[PBEsol at r2SCAN's lattice] 4H-silicon carbide (P63mc), F_C-Mg_Si complex, polytype 4H, total charge Q = -1, local symmetry Cs: d(F–Si) at the defect = 1.658 Å
[r2SCAN+rVV10] fluorine-passivated Si(100)-2×1 surface with a single F on every dimer atom, surface F atom (bonded to Si of the adsorbate; 0.2 Å below the adsorbate-free surface's top heavy atom) beside reacted SiH3(NMe2) (split into C2H8FNSi (with F from the slab, with no bond to the surface) and H (on Si)), surface coverage 0.85 nm⁻² (remark: other products may be lower): F–Si(ads) bond length = 1.63 Å
[r2SCAN+rVV10] bare bixbyite In2O3(111), F atom (in F3Si; bonded to Si; one of 3 alike) of reacted SiF4 (split into F3Si (on O) and F (on In)), coverage 0.56 per nm² (remark: other products may be lower): interatomic distance between bonded F and Si atoms = 1.57 Å, perpendicular height above the outermost heavy atom of the adsorbate-free substrate = 2.2 Å
[r2SCAN+rVV10] Mo(110) (clean surface), F atom (bonded to Si, and to Mo of the surface) of intact adsorbed SiMe3F, surface coverage 0.89 nm⁻² (remark: at best metastable, as a reacted form is lower): interatomic distance between bonded F and Si atoms = 1.65 Å, F–Mo(surf) bond length = 2.33 Å, perpendicular height above the outermost heavy atom of the adsorbate-free substrate = 2.4 Å